Simulation summary

Q: What does r²SCAN+SOC give for Cd2Bi (space group P6_3/mmc) (at a pressure of 6 GPa)?
A: The theoretical bandgap is 0.0 eV.